According to HISS, O substituting for As near the interface of Al$_{2}$O$_{3}$ with As-terminated In$_{0.5}$Ga$_{0.5}$As(001) (4.4 Å deep in In$_{0.5}$Ga$_{0.5}$As, interface 1, top As-terminated In$_{0.5}$Ga$_{0.5}$As(001)/Al$_{2}$O$_{3}$ interface) (remark: one site in one model; a metastable level in HSE06; the same calculation in HSE06 missed its lab check) has a +1/0 CTL relative to the In$_{0.5}$Ga$_{0.5}$As VBM of 0.79 eV.